Simulation summary

Hf2ZrSeS5, sheet | DFT-PBEsol | enthalpy of formation -1.55 eV per atom
Hf2 O10 S1 Te1 (space group Pmc21, #26) | SevenNet-l3i5 (machine-learned potential) | enthalpy of formation -2.05 eV per atom
ordered Sc0.625Al0.125In0.25N (space group P2, #3) | PET-MAD-S 1.6+D3(BJ) (machine-learned potential) | enthalpy of formation -1.59 eV per atom
Ge1 Ni2 Pd1 Pt1 Si3 (space group Pm, #6) | PET-OMat-S (machine-learned potential) | enthalpy of formation -0.49 eV per atom
ScAlN2 (space group Pna21) | r2SCAN+rVV10 | enthalpy of formation -1.79 eV per atom
Pb6Te2SSe3 (space group Cm) | DFT-r2SCAN | enthalpy of formation -0.56 eV per atom
thortveitite-type In2Ge2O7 (space group C2/m) | DFT-PBE (remark: doubtful: it includes the strain energy of another functional's geometry) | enthalpy of formation -1.57 eV per atom
Ga1 In1 S3 (space group R32, #155) | AM05 (remark: doubtful: it includes the strain energy of another functional's geometry) | enthalpy of formation -0.47 eV per atom
ordered CuGaSe0.5S1.5 (space group I4/mmm, #139) | SevenNet-0 (machine-learned potential) | enthalpy of formation -0.20 eV per atom
Janus SnSSe (space group P3m1), sheet, 1 layer | PET-OMat-S+D3(BJ) (machine-learned potential) | enthalpy of formation -0.36 eV per atom
S2 Sn1 (space group Fd-3m, #227) | DFT-PBE (remark: doubtful: it includes the strain energy of another functional's geometry) | enthalpy of formation -0.28 eV per atom [experiment: S2 Sn1 (P-3m1): formation enthalpy = -153.6 kJ/mol (298 K)]
Sc4InN5 (space group C2/m) | PET-MAD-S 1.6+D3(BJ) (machine-learned potential) | enthalpy of formation -1.84 eV per atom
ordered In0.5Ga0.5As0.5Sb0.5 (space group Pmm2, #25) | DFT-PBE | enthalpy of formation -0.18 eV per atom
Au1 S1 Ta5 (space group F-43m, #216) | MACE-MPA-0 (machine-learned potential) | enthalpy of formation -0.34 eV per atom
Sb2 Se3, 2D form | DFT-r2SCAN (remark: doubtful: it includes the strain energy of another functional's geometry) | enthalpy of formation -0.24 eV per atom
ordered Hf0.25Zr0.75 (space group P-6m2, #187) | RPBE (remark: doubtful: it includes the strain energy of another functional's geometry) | enthalpy of formation 0.03 eV per atom
Hf1 Se4 Ta1 (space group P2/m, #10), 2D form, layer number N = 1 | PBE+D3(BJ) | enthalpy of formation -0.92 eV per atom
C3 Hf2 Ta1 (space group Immm, #71) | PET-OMat-S (machine-learned potential) | enthalpy of formation -0.93 eV per atom
BaSrF2Cl2 (space group Imma) | r2SCAN+rVV10 (remark: doubtful: it includes the strain energy of another functional's geometry) | enthalpy of formation -3.67 eV per atom
Au3CuBi2In2Sn (space group P3m1) | PBE+D3(BJ) | enthalpy of formation -0.02 eV per atom
Pb2Bi2Fe2ZrTiO12 (space group C2) | DFT-r2SCAN (remark: not the ground state) | enthalpy of formation -2.05 eV per atom
NbRu2Ti (space group Fm-3m) | DFT-PBEsol | enthalpy of formation -0.46 eV per atom
Lu1 O6 Sc1 Y2 (space group R3, #146) | MACE-MPA-0 (machine-learned potential) | enthalpy of formation -3.71 eV per atom
h-TiAl2 | MACE-MPA-0 (machine-learned potential) | enthalpy of formation -0.43 eV per atom
Bi1 F6 K1 (space group P42/mcm, #132) | DFT-PBEsol | enthalpy of formation -2.22 eV per atom
S4 Sn1 Zr1 (space group P2/m, #10) | r2SCAN+D3(BJ) | enthalpy of formation -1.16 eV per atom
B1 LaP | PET-OMat-S (machine-learned potential) | enthalpy of formation -1.59 eV per atom [experiment: formation enthalpy = -72.2 kcal/mol (NaCl type)]
ordered PbTe0.25S0.75 (space group Pm-3m, #221) | PET-OMAD-S (machine-learned potential) | enthalpy of formation -0.44 eV per atom
Ca1 Li2 Si1 (space group P4/mmm, #123) | SevenNet-l3i5 (machine-learned potential) | enthalpy of formation -0.09 eV per atom
InSb-I | PET-OMat-S (machine-learned potential) | enthalpy of formation -0.11 eV per atom [experiment: formation enthalpy = -30.5 kJ/mol (cubic, 298 K)]
Ir4 Ni2 Pd1 Pt1 Si8 (space group Cm, #8) | DFT-PBE | enthalpy of formation -0.64 eV per atom
Ir3 Pt1 (space group P63/mmc, #194) | rVV10 (remark: doubtful: it includes the strain energy of another functional's geometry) | enthalpy of formation 0.25 eV per atom